DFT results

Hf2Ti2Al3 (P6/mmm) was studied in PET-OMat-S (machine-learned potential) (remark: without LO-TO splitting), where its top zone-centre optical mode equals 445 cm⁻¹.

B4PAsSb2 (I-42m) was studied in DFT (PBEsol) (remark: without LO-TO splitting), where its top zone-centre optical mode equals 699 cm⁻¹.

Within HISS, TaCuGe (P63/mmc) (remark: without LO-TO splitting) is found to have a top zone-centre optical mode of 252 cm⁻¹.

Within MACE-MPA-0 (machine-learned potential), Zr2Al (I4/mcm) (remark: without LO-TO splitting) is found to have a top zone-centre optical mode of 237 cm⁻¹.

Within PET-OMat-S (machine-learned potential), tungsten diarsenide (WAs2) (C2/m) ((010) biaxial strain, ε_∥ = +2.4%, ε_⊥ = 0) (remark: without LO-TO splitting) is found to have a top zone-centre optical mode of 261 cm⁻¹.

SrP3 (C2/m) was studied in HSE06 hybrid DFT (remark: without LO-TO splitting), where its top zone-centre optical mode equals 473 cm⁻¹.

Ba2HfZrP4 (P2/m) was studied in r2SCAN meta-GGA (remark: without LO-TO splitting), where its top zone-centre optical mode equals 317 cm⁻¹.

Within DFT (PBEsol), boron sulfide (B2S3) (Cmc21) ([100] axis strained uniaxially by -0.5%) (remark: without LO-TO splitting) is found to have a top zone-centre optical mode of 720 cm⁻¹.